DFT results

1. AgPdNiGa in Pmmm, No. 47: GGA-PBEsol (remark: doubtful: it relaxed to a cell whose proportions differ from the given one's by over 8%) lowest optical phonon at the zone centre (negative if imaginary) 98.19 cm⁻¹, reflectance at 589 nm 62.33 %, refractive index at 589 nm 2.712, extinction coefficient at 589 nm 3.876, refractive index at 193 nm 1.488, extinction coefficient at 193 nm 1.699